Calculations on the gas-phase ligand exchange Ni(CH2CHCH2)2 + GeH4 → NiH(CH2CHCH2) + GeH3CH2CHCH2 with PBE0-D3(BJ)//ωB97X-D3(BJ) (remark: not checked against measurements; the saddle lies below the separated products) yield an activation enthalpy at 298 K relative to the separated reactants on the singlet surface of 73.4 kJ/mol.